r2SCAN+U gives RbVF3 [Pm-3m] a specific isochoric heat capacity c_v at T = 298 K of 0.572 J/(g K).

r2SCAN+rVV10 gives Tl₂TiCl₆ [Fm3̄m] a specific isochoric heat capacity c_v at T = 298 K of 0.316 J/(g K).